Calculated properties

Calculations on NaAlSiTe4 [I-4] with r2SCAN+rVV10 yield a density of 4.25 g/cm³, an energy above competing phases of 22 meV/atom and a cohesive energy of 3.30 eV/atom.
Calculations on Na<sub>2</sub>RuONCl<sub>5</sub> [Pmn2<sub>1</sub>] with r2SCANh yield a magnetic moment of 0.00 μB per atom.
Calculations on Hg<sub>3</sub>SiF<sub>6</sub> [P2/m] with an independent-particle absorption spectrum (r2SCAN, shifted to HSE06's gap) (remark: by direct transitions alone, 0.46 eV above the indirect gap) yield a photon energy at which absorption reaches 1 per μm of 1.93 eV.
With DFT-r2SCAN, we obtain for LiCdF<sub>3</sub> [R3c] a density of 5.09 g/cm³, an energy above competing phases of 46 meV/atom and a cohesive energy of 3.78 eV/atom.
With DFT-r2SCAN, we obtain for NaBaRhH4 [P4/nmm] a formation energy of -0.48 eV per atom.
Calculations on K<sub>2</sub>TeI<sub>4</sub> [P4/mmm] with r2SCAN+rVV10 yield a formation energy of -0.98 eV per atom.
With r2SCAN+D4, we obtain for LiTiN<sub>3</sub> [C2/m] a formation energy of -1.07 eV per atom.
With DFT-r2SCAN, we obtain for K<sub>2</sub>Cd<sub>3</sub>Tl [R-3m] a share of sunlight that a flat surface absorbs of 24 %, a plasmonic quality −ε1/ε2 at 800 nm of 1.83, a reflectance at 800 nm of 81 %, a transmittance of daylight through a film 10 nm thick of 42 %, a contrast of the reflectance between polarisations at 800 nm of 16 points and a ratio of the second-greatest to the greatest of the three principal plasma energies of 0.73.
With r2SCAN, of the electrons alone, at long wavelengths, we obtain for NaAgI<sub>2</sub> [Pmn2<sub>1</sub>] a refractive index of 1.841 and a birefringence of 0.054.
Calculations on BaTb<sub>2</sub>MgO<sub>5</sub> [Pnma] with r2SCAN, at 300 K with vibrations yield a volume at 300 K with vibrations by r2SCAN of 14.13 Å³ per atom.
Calculations on LuCl3 [Fm-3m] with r2SCAN, of the electrons alone, at long wavelengths yield a birefringence of 0.000 and a refractive index of 2.350.
With DFT-HSE06, we obtain for CaWAs<sub>2</sub> [P6<sub>3</sub>/mmc] a calculated least direct gap of 1.03 eV.
Calculations on HfSiSe [P4/nmm] with rev-vdW-DF2 yield a density of 8.77 g/cm³, an energy above competing phases of -77 meV/atom and a states at Fermi level of 0.12 per eV per atom. As measured, it has a density of 8.65 g/cm³ (tetragonal, X-ray density).
Calculations on Ca3Sc2Ti3O12 [P1] with r2SCAN, of the electrons alone, at long wavelengths yield a refractive index of 2.256 and a birefringence of 0.065.
With at 0 K, r2SCAN, we obtain for AgCd(NO<sub>2</sub>)<sub>3</sub> [C2] a largest clamped Pockels coefficient r of 1.10 pm/V, a largest clamped n³r of 5.3 pm/V and a clamped n³r over the permittivity along the field in the best direction of 1.11 pm/V.
With DFT-HSE06, we obtain for CaMn5As4 [P-3m1] a calculated band gap of 0.71 eV.